Computed values

1. reduced-density amorphous InGaZnO4 (ρ = 5.53 g cm⁻³), O atom (bonded to 3 In and 1 Zn; 2.59 Å from the defect) at an O vacancy holding two H (charge +2; as one H on metal and a hydroxyl; the missing O was bonded to 4 In; nearest metals In at 2.3 Å, In at 2.3 Å, In at 2.3 Å, In at 2.6 Å and Ga at 3.6 Å): HSE06 on r²SCAN geometries (remark: such values missed their lab check; a learned potential made the glass) C_Q(¹⁷O) -2.38 MHz